Computed values

Ca₆AuIn₂ (space group P4₂/mnm, No. 136) by DFT (r2SCAN) → elastic modulus c11 52.2 GPa, elastic modulus c12 21.2 GPa, elastic modulus c13 17.6 GPa, elastic modulus c33 66.6 GPa, elastic modulus c44 24.6 GPa, elastic modulus c66 19.3 GPa
K₂Mo₂O₅(C₂O₄)₂·2H₂O (space group P2₁/c, No. 14) by r2SCAN+U+rVV10 → elastic modulus c11 41.8 GPa, elastic modulus c12 19.1 GPa, elastic modulus c13 18.8 GPa, elastic modulus c22 67.6 GPa, elastic modulus c23 15.3 GPa, elastic modulus c33 37.0 GPa